First-principles data

MoPt2-type VNi₂(010), 8.9 Å thin film by LDA → γ_surf 3.8 J/m^2
TiNbAlC [P63mc], (11-20) surface, 7.7 Å film by PBE → γ_surf 2.6 J/m^2
Mg₅In(10-10) [P-62m], 4.8 Å thin film by PET-OMAD-S (machine-learned potential) → γ_surf 0.7 J/m^2
NiAs-type PdSb(11-20), 8.1 Å thin film by AM05 (remark: doubtful: it includes the strain energy of another functional's geometry) → γ_surf 0.8 J/m^2